First-principles data

With HSE06, we obtain for a substitutional Hf dopant (Hf_Ge) in alpha-Ge (charge-neutral defect, Hf relaxed from the lattice site to an interstitial-like position next to a vacancy) (remark: rough, as its electronic state depends on the k-points) a smallest eigenvalue of the on-site force-constant matrix of Hf of 10.5 eV/Å², an on-site force constant of Hf along the intermediate principal axis of 13.0 eV/Å² and an on-site force constant of Hf along the stiffest direction of 13.8 eV/Å². Calculations on a Hf dopant on a B site (Hf_B) in BN (No. 216) (charge state +1) with r2SCAN yield an onsite force constant Φii of the hafnium atom along any direction of 46.7 eV/Å². With r2SCAN, we obtain for Hf on Si's site in 3C-SiC (F-43m) (neutral) an onsite force constant Φii of the hafnium atom along any direction of 28.9 eV/Å². Calculations on a Hf dopant on a Si site (Hf_Si) in β-N4Si3 (charge state q = 0) with r2SCAN yield a smallest eigenvalue of the on-site force-constant matrix of Hf of 29.1 eV/Å², an on-site force constant of Hf along the intermediate principal axis of 36.1 eV/Å² and an on-site force constant of Hf along the stiffest direction of 43.2 eV/Å².